Simulation summary

According to PBE0-D3(BJ), the gas-phase reaction SiF3(NMe2) → SiF3 + NMe2 has a Si-N internuclear distance to the outgoing ligand in the undissociated reactant of 1.671 Å, a total bond order to the leaving ligand (Wiberg-Mayer analysis) of 0.89, a relaxed force constant of the dissociating bond of 526 N/m, a Bader charge of the leaving ligand in the reactant of -0.74 e and a non-ZPE-corrected dissociation energy to fragments in their unrelaxed geometries of 439 kJ/mol.
According to PBE0-D3(BJ), the gas-phase reaction Si(NMe2)3(Me-amd) → Si(NMe2)2(Me-amd) + NMe2 (Me-amd: N,N'-dimethylacetamidinato) has a Si-N internuclear distance to the outgoing ligand in the undissociated reactant of 1.717 Å, a total bond order to the leaving ligand (Wiberg-Mayer analysis) of 0.80, a relaxed force constant of the dissociating bond of 418 N/m, a Bader charge of the leaving ligand in the reactant of -0.79 e and a non-ZPE-corrected dissociation energy to fragments in their unrelaxed geometries of 409 kJ/mol.
At the PBE0-D3(BJ) level, the gas-phase reaction Si(NCO)4 → Si(NCO)3 + NCO shows a Si-N internuclear distance to the outgoing ligand in the undissociated reactant of 1.684 Å, a total bond order to the leaving ligand (Wiberg-Mayer analysis) of 0.78, a relaxed force constant of the dissociating bond of 413 N/m, a Bader charge of the leaving ligand in the reactant of -0.81 e and a non-ZPE-corrected dissociation energy to fragments in their unrelaxed geometries of 526 kJ/mol.
At the PBE0-D3(BJ) level, the gas-phase reaction SiCl3(NHMe) → SiCl3 + NHMe shows a Si-N internuclear distance to the outgoing ligand in the undissociated reactant of 1.680 Å, a total bond order to the leaving ligand (Wiberg-Mayer analysis) of 0.90, a relaxed force constant of the dissociating bond of 470 N/m, a Bader charge of the leaving ligand in the reactant of -0.74 e and a non-ZPE-corrected dissociation energy to fragments in their unrelaxed geometries of 434 kJ/mol.